Formula & Space group & Case & Theory & Result \\
\hline
W-Nb compound W3Nb & Pm-3m & - & PBE & D_calc 15.78 g/cm³; average nearest-neighbor distance 2.884 Å; lattice parameter a 4.078 Å; Nb-site bond length averaged over the 12 nearest neighbours 2.884 Å \\
CdCoF4 (cadmium cobalt fluoride) & Cmmm & spins alternating (110) planes & PBEsol & D_calc 5.152 g/cm³; average nearest-neighbor distance 2.050 Å \\
Nb-W-Co compound NbWCo4 & F-43m & +3% uniaxial strain along [001] & PBEsol & D_calc 11.79 g/cm³; average nearest-neighbor distance 2.436 Å; shortest Co–neighbor distance in the first coordination shell 2.297 Å; longest Co–neighbour distance in the first coordination sphere 2.357 Å; mean ε_trans -0.968 % \\
GeGa2Sb2S7 & P3m1 & - & r2SCAN+rVV10 & D_calc 4.458 g/cm³; average nearest-neighbor distance 2.554 Å; lattice parameter a 3.717 Å; c 21.17 Å; mean distance between the S site and its first-shell neighbors 2.641 Å \\